Simulation summary

formula, functional, electric dipole magnitude [D]
gaseous TiH2(N(CH3)2)2, ωB97X-D3(BJ), 2.66